Relaxed structures from a DFT study of these cases:
- rock-salt MgO with 3 Be for Mg in 16 formula units; lowest arrangement found, stress-free
- wurtzite MgO with 3 Be for Mg in 16 formula units; lowest arrangement found, stress-free
- wurtzite BeO; stress-free

They can include metastable forms, forms that only their symmetry keeps from distorting, and reference structures, such as a clean host or a free molecule. Many lattices were held, and may come from another functional. Learned potentials proposed many of the starting structures, and made any amorphous part.

A crystal, started in the rock salt structure (Be3Mg13O16), loosely relaxed in PBEsol with the lattice free:
{"group": "R3m", "cell": {"a": 11.884, "c": 7.209}, "sites": [["Be", "9b", 0.1949, 0.3897, 0.8126], ["Mg", "3a", 0, 0, 0.4994], ["Mg", "9b", 0.0865, 0.173, 0.1663], ["Mg", "9b", 0.1632, 0.0816, 0.83], ["Mg", "18c", 0.0035, 0.2543, 0.512], ["O", "3a", 0, 0, 0.0055], ["O", "9b", 0.0806, 0.1613, 0.6622], ["O", "9b", 0.1671, 0.3342, 0.3391], ["O", "9b", 0.1766, 0.0883, 0.3256], ["O", "18c", 0.093, 0.4092, 0.695]]}

A crystal, started in the rock salt structure (Be3Mg13O16), loosely relaxed in PBEsol with the lattice free:
{"group": "R3", "cell": {"a": 11.716, "c": 7.39}, "sites": [["Be", "9b", 0.0049, 0.258, 0.648], ["Mg", "3a", 0, 0, 0.7708], ["Mg", "9b", 0.0066, 0.504, 0.7451], ["Mg", "9b", 0.0778, 0.9107, 0.4187], ["Mg", "9b", 0.0906, 0.6718, 0.4311], ["Mg", "9b", 0.1716, 0.0783, 0.0873], ["O", "3a", 0, 0, 0.2662], ["O", "9b", 0.008, 0.2604, 0.2631], ["O", "9b", 0.0122, 0.5025, 0.2693], ["O", "9b", 0.0709, 0.9093, 0.9347], ["O", "9b", 0.0822, 0.6682, 0.9274], ["O", "9b", 0.1732, 0.0736, 0.5933]]}
